Computed values

- SrZn(SO4)2 (R-3): r2SCAN gravimetric heat capacity at constant volume (298 K) 0.574 J/g·K
- orthorhombic Nd3TaO7 (C222_1), 600 K: r2SCAN lattice thermal conductivity κL 1.9 W/(m K), κ_lat without phonon-isotope scattering 1.9 W/(m K), lattice thermal conductivity including grain-boundary scattering (100 nm grains) 1.6 W/(m K), lattice thermal diffusivity (D_lat) 0.70 mm²/s, constant-volume heat capacity 2.65 MJ/(m³ K), anharmonic phonon linewidth as a percentage of phonon frequency (weighted by heat capacity) 7.2
- monoclinic Ni3PtSi4 (P2_1/m): r2SCAN orientation-averaged linear expansion coefficient α(300 K) 9.4 ppm/°C, linear thermal expansivity α averaged over the range 300–1000 K 10.3 ppm/°C, coefficient of thermal expansion at room temperature in the full quasiharmonic approximation 9.8 ppm/°C, electronic thermal expansion coefficient αel 0.1 ppm/°C, Grüneisen parameter γ at room temperature 1.73, thermal pressure coefficient γV at room temperature 5.0 MPa/K
- tetragonal Ba4Hf3S10 (I4/mmm): r²SCAN+rVV10 formation energy relative to the convex hull 10 meV atom⁻¹, atomization energy per atom 5.71 eV per atom, crystal density 5.35 g/cm^3, formation energy per atom including spin-orbit coupling -2.193 eV per atom